- Sn4SeS3 (space group Pm): r2SCAN and r2SCAN+rVV10 static permittivity 28.6